Simulation summary

| formula | symmetry | case | measured | theory | result |
|---|---|---|---|---|---|
| PdPt4Si | I4/mcm | (0 0 1)-oriented surface | - | DFT-r2SCAN | WF 5.2 eV |
| UMg2Rh2 | I4/mmm | face: (0 0 1) | - | DFT-r2SCAN | weighted surface energy of the Wulff shape 0.97 J m⁻²; relative area of the most exposed facet family in the Wulff construction 37 %; equilibrium crystal shape (ECS) flatness 1.65; crystal elongation from the Wulff construction 1; ΔE_f (5 nm particle) -0.326 eV/atom; area fraction of {001} facets in the Wulff shape 37 % |
| H3CO–Si(O)(O)–Si–OH dimers at −2% strain | - | - | - | DFT-PBE | energy cost of strain and steric crowding 0.79 eV per dimer; ionisation energy I 4.06 eV |
| BP doped to 10^19.6 cm⁻³ with beryllium and grown at 1100 °C in 10^0 bar of hydrogen with the anion chemical potential a fraction 0.5 of the way from the anion-poor to the anion-rich limit | - | - | - | VASP (PBEsol with hybrid band edges) | log10 p (cm^-3) 19.59; acceptor ionization energy E_A 0.0792 eV; log10 of the solubility limit in cm⁻³ 18.90; dopant supersaturation 0.394 eV |
| B2 ZrRu | - | (1 1 0)-oriented surface | - | RPBE | ΔE_ads of undissociated N2 at the RPBE level -0.48 eV |
| HfSi2 | Fddd | (111) surface | HfSi2 (Cmcm): work function = 4.51 eV (298 K) | DFT-r2SCAN | WF 4.4 eV |
| zeolitic SiO2 (framework type code MFS) under 2 bar at 350 K | - | - | - | PBE-D3(BJ) | lattice energy relative to the quartz form 10.4 kJ/mol per T |
| Ba2Sc3Rh9 | Immm | - | - | DFT-r2SCAN | density ρ 8.35 g/cm^3; decomposition energy (negative if stable) 77 meV per atom; cohesive energy per atom 5.16 eV/atom; electronic DOS g(E_F) 0.88 per eV per atom |